We ran DFT-HSE06 on Au2 Ba2 Zn1 (C2/m, no. 12) (+1.6% biaxial strain in the (001) plane, other dimensions held) and found that its density of electronic states g(E) within roughly 0.2 eV on either side of the Fermi level is 0.582 states/eV per atom.
We ran DFT-HSE06 on Sc3AsS (P21/m) and found that its density of electronic states g(E) within roughly 0.2 eV on either side of the Fermi level is 0.399 states/eV per atom.